[r²SCAN] Na5TbMo4O16 (space group I41/a): enthalpy of formation = -2.42 eV/atom